First-principles data

- Al/Ru-terminated RuAl(110) with an adlayer of F atoms, 1.01 nm² cell: rev-vdW-DF2 (remark: not checked against measurements; at best metastable in rev-vdW-DF2) E_form per adsorbate (mean, 11.8 nm⁻², F₂(g) reference) -3.50 eV
- zinc-blende GaP in F-43m, cubic, Mg_Ga–O_P, in its lowest form at each charge: HSE06 (remark: not checked against measurements) lowest principal value of the defect elastic dipole, q = -1, Fermi energy at the valence-band maximum (expansion positive) -8.2 eV, P_2 (principal elastic dipole components ordered P_1 ≤ P_2 ≤ P_3, positive = expansive), q = -1, E_F = E_VBM -7.4 eV, largest principal value of the elastic dipole tensor in charge state -1 with the Fermi level at the VBM (positive for lattice expansion) 2.9 eV